Calculated properties

At the GGA-PBEsol level, InGa4As3Sb2 (11-20) (R3m) (4.2 Å film) shows an ionization potential of 5.0 eV. At the HSE06+D3 level, a free-standing 2D crystal of VTe2H (R3m) (1 layer) shows an ionization potential of 5.2 eV.